Computed values

Mo3Al (Pm-3n), random substitution of aluminum by molybdenum, 12% of Al sites, equivalent to 3.1 per 100 total lattice sites; PBEsol; typical Al–Al nearest-neighbor distance 4.24 Å; typical nearest-neighbor distance from Al to Mo 2.74 Å; typical Mo–Mo nearest-neighbor distance 2.46 Å